When an O atom (bonded to 1 In, 1 Ga and 2 Zn at 1.89 to 2.25 Å) in In-Ga-Zn oxide (amorphous, 2:1:3 metal atomic ratio) (defect-free, quenched sample 1) is calculated with HSE06 on r2SCAN geometries (remark: such values missed their lab check; a learned potential made the glass), the ¹⁷O quadrupolar coupling constant C_Q is 3.41 MHz.
When an O atom (bonded to 1 In, 1 Ga and 1 Zn; to 2 In, 1 Ga and 1 Zn without the defect; 3.58 Å from the defect) at an O vacancy (charge +2; the missing O was bonded to 1 In, 1 Ga and 1 Zn; nearest metals Zn at 2.3 Å, Zn at 2.8 Å, Ga at 3.0 Å, Ga at 3.0 Å and In at 3.2 Å) in amorphous InGaZnO4 cooled from the melt at 3 K/ps is calculated with HSE06 on r2SCAN geometries (remark: such values missed their lab check; a learned potential made the glass), the ¹⁷O quadrupolar coupling constant C_Q is 3.78 MHz.
When an O atom (bonded to 4 In; 3.84 Å from the defect) at an O vacancy (charge 0; the missing O was bonded to 2 In and 2 Zn; nearest metals In at 1.7 Å, Zn at 2.2 Å, In at 2.4 Å, Zn at 2.6 Å and Zn at 3.3 Å) in a-InZnO (In:Zn = 2:1) is calculated with LAK on r2SCAN geometries (remark: such values missed their lab check; a learned potential made the glass), the ¹⁷O quadrupolar coupling constant C_Q is -1.17 MHz.
We ran LAK on r2SCAN geometries on an O atom (bonded to 4 In; 3.12 Å from the defect) at an O vacancy holding two H (charge 0; as two H on metals; the missing O was bonded to 3 In; nearest metals In at 2.0 Å, In at 2.2 Å, In at 2.5 Å, Zn at 2.6 Å and In at 3.6 Å) in In-Ga-Zn oxide (amorphous, 3:1:1 metal atomic ratio) (remark: such values missed their lab check; a learned potential made the glass) and found that its ¹⁷O quadrupolar coupling constant C_Q is 3.63 MHz.